Computed values

Al2B (space group P-3m1, no. 164) by LDA → net magnetic moment μ 0.0 μB/atom
LiGa2AsTe2 (space group I-4m2, no. 119) by DD-r²SCANH with spin-orbit coupling → calculated energy gap 1.6 eV
BaPr2Cu2 (space group Cmmm, no. 65) by r²SCAN+rVV10 (remark: 4f levels left out) → calculated energy gap 0.0 eV
Cs2PbSi (space group I4_1/a, no. 88), temperature: 300 by r²SCAN → largest principal value of the r2SCAN BTE lattice thermal conductivity tensor at 300 K 0.23 W/m-K, isotope-pure κph at T = 300 K, averaged over directions (BTE, r2SCAN) 0.22 W/m-K, fractional four-phonon contribution to the inverse lifetime of heat-carrying phonons at 300 K from Boltzmann transport theory at the r2SCAN level 9.3 %, phonon mean free path at 50% cumulative lattice thermal conductivity at 300 K (BTE, r2SCAN) 17.5 nm, a-axis lattice thermal conductivity at 300 K (r2SCAN, phonon BTE) 0.23 W/m-K, r2SCAN lattice thermal conductivity κL in the b direction at 300 K from the phonon Boltzmann equation 0.23 W/m-K
La7Mo7O30 (space group R3, no. 146) by r²SCAN+U (remark: the magnetic order is undecided) → net magnetic moment μ 0.1 μB/atom
Ti3O (11-26) surface (space group R-3c, no. 167) by r²SCAN → surface energy γ 2.3 J/m^2
Hf3BN2 (space group Immm, no. 71) by r²SCAN → formation energy from the elements -1.6 eV atom⁻¹
In4SnBi4 (space group I4/m, no. 87) by Meep, on r²SCAN+rVV10 → extinction ratio of the wire grid at 248 nm 17.9 dB, TM transmittance of the wire-grid polarizer at 248 nm 56 %